Calculated properties

At the r²SCAN+rVV10 level, AuRhGe2S6 (Pm) shows a calculated density of 5.10 g/cm3, an E$_{compound}$ − E$_{competing}$ phases of 53 meV/atom and a cohesive energy per atom of 4.00 eV atom⁻¹.
At the r²SCAN+U level, Ga3TiO6 (R-3m) shows an average volume per atom of 11.4 Å3/atom.
At the r2SCAN level, cubic SnFe$_6$La$_{12}$ (Im$\bar{3}$, #204) shows a calculated density of 6.41 g/cm3, an E$_{compound}$ − E$_{competing}$ phases of 153 meV/atom, a cohesive energy per atom of 4.09 eV atom⁻¹ and a Fermi-level density of states of 0.95 per eV per atom.
At the HSE06 level, La2CuTiO6 (P21/c) shows a formation enthalpy of -2.94 eV atom⁻¹.
According to r2SCAN, hexagonal SnRhLi (P6$_3$/mmc, #194) has a calculated density of 7.73 g/cm3, an E$_{compound}$ − E$_{competing}$ phases of 30 meV/atom, a cohesive energy per atom of 3.93 eV atom⁻¹ and a Fermi-level density of states of 0.44 per eV per atom.
At the r2SCAN level, monoclinic Al$_4$Mn$_3$Si$_2$ (C2, #5) shows a maximum atomic magnetic moment μ$_{max}$ of 2.67 μ_B, a net magnetization of 0.07 T and a magnitude of the spin polarisation of the Fermi-level density of states of 32 %.
According to r2SCAN, rhombohedral Mn$_3$TiHfSi (R3m, #160) has a formation enthalpy of -0.38 eV atom⁻¹.
At the r²SCAN+rVV10 level, Cu2O2(SeO4) (C2/c) shows an average volume per atom of 11.9 Å3/atom.
At the r2SCAN level, Tb6CrTe2 (P-62m) (remark: 4f moments left out) shows a magnetic moment of 0.10 μ_B/atom.
According to r2SCAN, triclinic Ta$_2$Sn$_4$Zr$_2$O$_{13}$ (P1, #1) has a calculated density of 6.55 g/cm3, an E$_{compound}$ − E$_{competing}$ phases of 58 meV/atom and a cohesive energy per atom of 6.27 eV atom⁻¹.
According to r²SCAN+D4, orthorhombic Sb$_2$Po$_2$Se (Pnma, #62) has an average volume per atom of 34.4 Å3/atom.
At the r2SCAN level, L12 Mn3Ge (Pm-3m) shows a magnetic moment of 0.00 μ_B/atom. As measured, Mn3Ge (D0_22, I4/mmm) has a saturation moment per atom of 0.23 μB (298 K, composition Mn3.4Ge).
According to r²SCAN+rVV10, the (011) surface of Cs8CrO5(N3)3F (P1) (no spin) (remark: perhaps lowered by a distortion) has a specific surface energy of 0.23 J/m2.
According to r2SCAN, monoclinic ZrMg$_3$O$_5$ (C2/m, #12) (spin-unpolarized) has an average volume per atom of 11.0 Å3/atom.
At the r2SCAN level, hexagonal InZn$_3$N$_3$ (P6$_3$/mmc, #194) shows a magnetic moment of 0.00 μ_B/atom.
At the r²SCAN+U level, triclinic CrAuF$_3$ (P$\bar{1}$, #2) shows a calculated density of 7.81 g/cm3, an E$_{compound}$ − E$_{competing}$ phases of 67 meV/atom and a Fermi-level density of states of 0.05 per eV per atom.
At the r2SCAN level, orthorhombic BeCo$_2$ (Pnma, #62) shows a magnetic moment of 1.05 μ_B/atom.
According to r2SCAN, monoclinic B$_2$O$_3$ (Cc, #9) has a formation enthalpy of -2.46 eV atom⁻¹. Experiment gives B2O3 (hexagonal, P3121) a formation enthalpy of -1272 kJ/mol.
According to r2SCAN, orthorhombic ZrSi$_3$ (Cmcm, #63) has a calculated density of 4.40 g/cm3, an E$_{compound}$ − E$_{competing}$ phases of 100 meV/atom, a cohesive energy per atom of 5.32 eV atom⁻¹ and a Fermi-level density of states of 0.22 per eV per atom.
At the r²SCAN+U level, tetragonal Co$_2$MgO$_3$ (P4/mmm, #123) shows a calculated density of 5.51 g/cm3 and an E$_{compound}$ − E$_{competing}$ phases of -2 meV/atom.
According to r2SCAN, monoclinic Co$_7$Ge$_3$(31$\bar{2}$) surface (C2/m, #12) has a work function Φ of 4.66 eV.
According to r2SCAN, orthorhombic BiLa$_3$O$_6$ (Cmc2$_1$, #36) has a calculated density of 6.97 g/cm3, an E$_{compound}$ − E$_{competing}$ phases of 39 meV/atom and a cohesive energy per atom of 6.17 eV atom⁻¹.
At the r²SCAN+rVV10 level, trigonal In$_2$SiTe$_5$ (P$\bar{3}$m1, #164) shows a calculated density of 5.73 g/cm3, an E$_{compound}$ − E$_{competing}$ phases of 192 meV/atom, a cohesive energy per atom of 2.96 eV atom⁻¹ and a Fermi-level density of states of 0.42 per eV per atom.
At the r2SCAN level, monoclinic Y$_2$Ba$_2$S$_5$ (P2$_1$/m, #11) shows an average volume per atom of 27.8 Å3/atom.